AgYCs2Cl6 [Fm-3m], biaxial ε∥ = -2%, (001) plane; PBEsol; orientationally averaged effective hole mass (harmonic average) 0.768 m_0; ΔE vs. the undeformed cell 4.186 meV atom⁻¹; average in-plane stress (σxx + σyy)/2 (tensile > 0) -1.159 GPa
La2NP [R-3m]; r2SCAN (remark: doubtful); DOS within ~0.2 eV of EF 0.046 states/eV per atom
MoTaSeTe3, two-dimensional crystal, +1% in-plane uniaxial strain perpendicular to the shortest lattice vector; PBEsol; DOS within ~0.2 eV of EF 0.810 states/eV per atom; ΔE vs. the undeformed cell 0.758 meV atom⁻¹; uniaxial stress as force per unit width (positive for tension) 0.737 N/m
L10 NiFe; PBE; total magnetic moment per atom 1.64 μB per atom [lab value: Fe0.5Ni0.5 (alloy, Fm-3m): saturation moment per atom 1.56 μB (single crystal, 300 K, disordered, volume magnetization)]
GaAlIn3Sb5 [Cm]; MACE-MPA-0 (machine-learned potential); compression modulus 44 GPa
FePd (iron palladium) [R-3m], biaxial ε∥ = -3%, (0001) plane; PBEsol; out-of-plane strain ε⊥ for the (0001) orientation 2.020 %
TiZrBa2O6 [Fm-3m]; SevenNet-l3i5 (machine-learned potential) (remark: without LO-TO splitting); highest phonon wavenumber at q = 0 (without LO–TO splitting) 756 1/cm
Ga6NP3Sb2 [P3m1]; MACE-MPA-0 (machine-learned potential); E_f -0.15 eV/atom
Sn2CaSrO6 [Imm2]; LDA; mass per unit volume 6.085 g cm⁻³; mean nearest-neighbour distance 2.109 angstrom; unit-cell parameter a 5.636 angstrom; unit cell dimension b 7.910 angstrom; unit cell dimension c 5.646 angstrom; average of the 6 shortest interatomic distances from the Sn site 2.048 angstrom
wolframite-type scandium tantalate [P2/c], ε = +3% along [001], all other strain components zero; PBE (remark: doubtful); effective mass of electrons 1.70 m_0
CsCl-type MoTa; PBE; E_f -0.19 eV/atom
KFeCl4 (potassium tetrachloroferrate(III)) [P21/c], spin-polarized, FM; PBE0; total magnetic moment per atom 0.83 μB per atom